Cs2K2ZnBi2 in R-3m | rSCAN | computed energy band gap: 0.7 eV
TaNiB in Cmcm | HSE06 hybrid DFT | computed energy band gap: 0.0 eV
EuAgBi in P63mc | PBEsol+SOC | computed energy band gap: 0.0 eV
BaPt2Al2 in I4/mmm, on the lattice of BaPt2Zn2 | HSE12 | computed energy band gap: 0.0 eV